When a Se$_{In}$ center in wolframite-type InNbO$_{4}$ (1/4 substitution) is calculated with HSE12, the calculated gap between filled and empty levels is 2.335 eV and the net spin moment of the cell is 1 μB. We ran HSE06+D3(BJ) on a neutral Hf interstitial in Hf5S6Se2Te2 (Cm) (30-atom cell) and found that its calculated gap between filled and empty levels is 0.000 eV. We ran HSE06 on a V$_{P}^{0}$ center in AlGa$_{3}$PSb$_{3}$ (Pmm2, no. 25) (32 atoms/cell) and found that its calculated gap between filled and empty levels is 0.000 eV. We ran DD-RSH-CAM on a V$_{Ir}^{0}$ center (site 2 of 2) in IrO$_{6}$Sc$_{3}$ (R$\bar{3}$, no. 148) (40 atoms/cell) and found that its calculated gap between filled and empty levels is 2.817 eV, its net spin moment of the cell is 1 μB and its largest spin moment on one atom is 0.810 μB. We ran LDA on a V$_{Te}^{0}$ center (site 3 of 4) in Cd$_{5}$S$_{2}$Te$_{4}$Zn (P3m1, no. 156) (48 atoms/cell) and found that its calculated gap between filled and empty levels is 0.168 eV. We ran HSE06 on a V$_{P}^{0}$ center (site 1 of 3) in Al$_{5}$InP$_{3}$Sb$_{3}$ (P3m1, no. 156) (48 atoms/cell) and found that its calculated gap between filled and empty levels is 0.000 eV. We ran HSE06 on a H$_{i}^{0}$ center in Li$_{4}$NpO$_{5}$ (I4/m, no. 87) (30 atoms/cell) and found that its calculated gap between filled and empty levels is 2.192 eV, its net spin moment of the cell is 4 μB and its largest spin moment on one atom is 2.140 μB. When a P$_{Cd}$ center in stannite-type CdCu$_{2}$SnTe$_{4}$ (1/4 substitution) is calculated with r²SCAN, the calculated gap between filled and empty levels is 0.000 eV.